Computed values

A Ba atom occupying a Sr lattice site (BaSr) (next to 8 Ag and 4 Zn) in Sr2Ag3Zn in Fmmm (1-in-12 replacement) was studied in PBEsol, where its D(E) averaged from about 0.4 eV below to about 0.4 eV above EF equals 0.513 states/eV per atom. The (100) face of TaPt in Pmma (film 11.5 angstroms in thickness) was studied in EAM (force field), where its surface energy equals 1.8 J/m². Within r2SCAN+rVV10, Cr substituting for Ti in rhombohedral BaTiO3 in R3m (11.1% Cr) is found to have a net spin magnetization integrated over the cell of 2 μB and a largest atomic spin magnetic moment of 1.794 μB. Within HSE06, BaN6 (barium azide) in P2_1/m is found to have a min. internuclear distance of 1.157 Å. Within PBEsol, ordered Sn0.25Si0.75 in Cm is found to have an average distance from Si to its 4 nearest neighbors of 2.443 Å and an average distance from Sn to its 4 nearest neighbors of 2.572 Å. Within WC, a W atom occupying an In lattice site (WIn) in antiperovskite Sc3InN (1-in-8 replacement) (remark: doubtful: it includes the strain energy of another functional's geometry) is found to have a ΔE_sub of 3.4 eV. Within PET-OMAD-S+D3(BJ) (machine-learned potential), the (100) face of ordered Hg0.2Zn0.8Te in Imm2 (film 4.3 angstroms in thickness) is found to have a surface energy of 0.5 J/m². A neutral Nb vacancy (next to 12 Mn, 3 Nb and 1 Si) in Nb3Mn8Si in P3m1 (36-atom cell) was studied in optPBE-vdW (remark: doubtful), where its D(E) averaged from about 0.4 eV below to about 0.4 eV above EF equals 1.340 states/eV per atom, its spin polarisation of the electronic states near the Fermi level equals 6.82 %, its net spin magnetization integrated over the cell equals 9.218 μB and its largest atomic spin magnetic moment equals 1.521 μB. Within mBEEF, Ta3NbMoS10 in R3m is found to have a D(E) averaged from about 0.4 eV below to about 0.4 eV above EF of 0.521 states/eV per atom. Within PET-OMAD-S (machine-learned potential), the neutral Se self-interstitial (Se_i) in Ba2Se3 in Cmc2_1 (30-atom cell, Se-rich growth conditions) is found to have an E_f of -0.1 eV. A (010)-oriented film of Sc3In2Se6 (roughly 12 angstroms thick, using the ordered phase's crystallographic axes, outermost indium atoms replaced by gallium) was studied in PBEsol, where its mean nearest-neighbor separation equals 2.645 Å, its thickness excluding van der Waals radii equals 9.786 Å and its shortest interatomic distance between a substituted site and the remainder of the film equals 2.922 Å. The (11-20) face of TiAgIn in P6_3/mmc (film 7.0 angstroms in thickness) was studied in r2SCAN, where its mean nearest-neighbor separation equals 2.837 Å, its film thickness measured between the outermost atomic centers equals 5.102 Å and its min. internuclear distance equals 2.757 Å.